First-principles data

Task: estimate the PET-OMAD-S+D3(BJ) (machine-learned potential) result for a neutral Hg antisite on the Zn site in HgMgTe3Zn in P3m1 (24-atom cell, μ_i = μ_i(pure element)).
Answer: E_form 0.44 eV

Q: What does PBE give for a neutral Si monovacancy (site 1 of 3) in C2Ge3Si5 in C2 (30-atom cell, μ_i = μ_i(pure element))?
A: The E_form is 3.33 eV.